Computed values

HgAsAlSeTe3 (space group No. 1) by HSEsol -> cell volume per atom 30.6 Å3/atom
RuPt (space group No. 123) by r2SCAN -> cell volume per atom 14.3 Å3/atom